Task: estimate the PBE0-D3(BJ)//ωB97X-D3(BJ) result for gaseous NCl2Br (name: bromodichloroamine) (remark: not checked against measurements).
Answer: adiabatic ionization energy 9.20 eV, vertical electron affinity 1.43 eV, adiabatic electron affinity (the anion is much stretched) 2.66 eV and anion vertical detachment energy (the anion is much stretched) 3.42 eV

Task: estimate the r²SCAN+rVV10 result for AlN(0001) having three Al–NH2 and one Al–NH3 per four top-layer Al atoms, with 1.0 Al–NH2 per nm² then converted to Al–Br (surface unit cell of 1.00 nm²) (remark: the polar slab has an unscreened field).
Answer: highest occupied level of the slab's upper half (relative to vacuum) -5.50 eV and lowest unoccupied level of the slab's upper half (relative to vacuum) -1.17 eV

Task: estimate the DFT (r2SCAN) result for one carbon atom introduced into the amorphous W2N structure (in one cell, at the highest saddle of the easiest endless path, with nearby atoms W 2.04, W 2.05, W 2.09, W 2.13, W 2.50 Å away, without zero-point energy) (remark: not checked against measurements; for H in metallic glasses such barriers are mostly above the measured ones; a learned potential made the glass).
Answer: activation energy of permeation (per atom, from diamond) 1.97 eV and activation energy of diffusion 3.38 eV

Task: estimate the rev-vdW-DF2 result for the loss of one H atom from adsorbed CH2C(C)C(CH2)CH2 to the Ru(10-15) surface, leaving CH2C(C)C(CH)CH2* and H* (remark: not checked against measurements).
Answer: reaction energy (each species adsorbed separately) -0.22 eV

Q: What does r²SCAN+rVV10//rev-vdW-DF2 give for the reaction SiCl2* → SiCl* + Cl* on Ni/Si-terminated NiSi(111) (remark: the same calculation in rev-vdW-DF2 missed its lab check)?
A: The activation barrier from the adsorbed reactant is 0.34 eV and the energy of the transition state relative to the gas-phase reactant is -2.46 eV.

Task: estimate the DFT (r2SCAN) result for oxygen vacancy in amorphous indium–gallium–zinc oxide (In:Ga:Zn atomic ratio 1:3:2) (averaged over samples, E_F at the CBM, relative to ½O2) (remark: a learned potential made the glass; not checked against measurements).
Answer: formation energy at the most stable site (charge +2) 2.53 eV and formation energy at the most stable site (charge 0) 2.77 eV

Q: What does r²SCAN ΔSCF give for the point defect N_{i} in beta-silicon nitride (charge +1, on the N site with 3 Si at 1.73 Å, atom: Si with 5 N at 1.72 to 1.87 Å, 1.9 Å from the defect) (remark: such values missed their lab check; the frozen core may make Si's shifts 10 to 20% too large)?
A: The core-level Si 2p binding-energy shift (relative to the perfect crystal) is 1.04 eV, the initial-state part of the Si 2p shift (relative to the perfect crystal) is 1.07 eV and the final-state (screening) part of the Si 2p shift (relative to the perfect crystal) is -0.03 eV.

Q: What does r²SCAN+rVV10 give for the etch step *TiBr2 + HBr(g) → *TiBr2-Br + H (on 1 O) (HBr splitting its H-Br bond; once the site has reacted with 2 HBr) on clean (101) surface of TiO2 (anatase, I4_1/amd) (1.16 nm² supercell) (remark: the reference surface relaxed to a lower form; the saddle covers only a later part of the step; the site starts with other ligands than the equation's; charges from the smooth valence density)?
A: The Bader charge of the reacting O atom at the transition state is -1.25 e, the Bader charge of the reacting Ti atom at the transition state is 2.29 e, the Bader charge of the reacting Br atom at the transition state is -0.29 e and the Bader charge of the reacting H atom at the transition state is 0.29 e.

Q: What does r²SCAN on HSE06 geometries give for Al on Zr's site in monoclinic ZrO2 (P21/c) (charge 0, spin 1/2, about C1 symmetry, nucleus: Zr with 7 O at 2.03 to 2.34 Å, 2.34 Å from the atom with the most spin) (remark: a lower, rearranged state exists; the isotropic part lacks core polarization; in a test radical the isotropic part was over 25% off the all-electron value)?
A: The axial ⁹¹Zr hyperfine coupling b (A∥ = a + 2b) is 0.65 MHz.

Q: What does DFT (PBEsol) give for wurtzite AlN alloyed with Ca and Ta at 25% and 12.5% of the cation sites, respectively (unstressed single-domain crystal, disorder represented by a single Al30Ca12Ta6N48 quasirandom cell) (remark: not checked against measurements)?
A: The elastic constant C11 is 224 GPa, the elastic constant C12 is 112 GPa, the elastic constant C13 is 91 GPa, the elastic constant C33 is 128 GPa and the elastic constant C44 is 64 GPa.

Q: What does r²SCAN+rVV10 give for the reaction O-H* + O-InMe2* → (O)2InMe* + CH4 (later ligand exchange; following O-H* + InMe3 → O-InMe2* + CH4; the grafted In is bonded to one O and one OH of the surface) on hydroxylated bixbyite In2O3(111) with 3.4×10¹⁴ cm⁻² bridging OH groups (surface cell area 1.78 nm²) (remark: this method missed its lab check on barriers; a lower path may exist)?
A: The activation barrier is 1.42 eV and the reverse barrier (from an intermediate) is 1.00 eV.

Task: estimate the DFT (r2SCAN) result for P in the core of the Σ5 (001) CSL twist boundary in bcc Mo (substitutional solute on the Mo site, 2.01 atoms nm⁻²) (remark: the solute changed the boundary's structure).
Answer: shortest P-Mo distance 2.47 Å, Bader charge of the P solute -1.15 e and expansion normal to the boundary, relative to the clean one -0.04 Å

Task: estimate the r²SCAN+rVV10 result for the reaction O-H* + O-SiH2(NHtBu)* → (O)2SiH2* + tBuNH2 (later ligand exchange; following O-H* + SiH2(NHtBu)2 → O-SiH2(NHtBu)* + tBuNH2; the grafted Si is bonded to one O of the surface) on hydroxylated α-Al2O3(0001) with 15.3 bridging OH/nm² (surface cell area 1.37 nm²).
Answer: H-N distance at the transition state (a bond that the reaction forms) 1.42 Å, Si-O distance at the transition state (a bond that the reaction forms) 1.98 Å, O-H distance at the transition state (a bond that the reaction breaks) 1.15 Å, Si-N distance at the transition state (a bond that the reaction breaks) 1.92 Å and lower bound on the transition state's imaginary frequency 645 cm-1

Q: What does CCSD(T)//ωB97X-D3(BJ) give for the gas-phase dissociation SiBr2 → SiBr + Br (remark: not checked against measurements)?
A: The bond dissociation energy at 0 K is 3.62 eV.

Q: What does a mean-field microkinetic model on optB88-vdW//rev-vdW-DF2 (worse than guessing on published processes) give for Mo3Si-on-Mo3Si(110) thermal ALD (Si-terminated starting surface, Mo(C6H6)2 pulse then SiH3CH3 pulse) (doses: 10 Pa for 2 s then 100 Pa for 10 s, with 5 s purges) (remark: this model missed its lab check; the model has no sink for the precursor's carbon, so any that stays limits growth; no growth of Mo3Si, with solid SiC favoured; that may be false, as this functional puts deposition too far uphill)?
A: The net Mo growth per cycle (300 °C) is 0.00 atoms/nm², the net Si growth per cycle (300 °C) is 0.00 atoms/nm², the net Mo growth per cycle (400 °C) is 0.00 atoms/nm² and the net Si growth per cycle (400 °C) is 0.00 atoms/nm².

Task: estimate the HSE06 on r²SCAN geometries result for a Ga atom (neighbours O at 1.86, 1.88, 1.96 and 2.00 Å; H at 1.78 Å; nearest metal Ga at 3.00 Å; 1.78 Å from the defect) at an O vacancy holding one H (charge 0; as H on metal; the missing O was bonded to 3 Ga; nearest metals Ga at 1.6 Å, Ga at 1.8 Å, Ga at 2.0 Å, Ga at 3.5 Å and Ga at 3.5 Å) in non-crystalline Ga-Zn oxide of metal composition Ga:Zn = 5:1 (remark: not checked against measurements; a learned potential made the glass; the structure isn't a minimum in HSE06; this method's Ga and In couplings were 30 to 70% too small in two measured radicals; the isotropic part lacks core polarization; this form is never the stable one in HSE06).
Answer: isotropic ⁶⁹Ga hyperfine coupling 311 MHz, principal ⁶⁹Ga hyperfine value (smallest in size) 292 MHz, principal ⁶⁹Ga hyperfine value (middle in size) 294 MHz and principal ⁶⁹Ga hyperfine value (largest in size) 348 MHz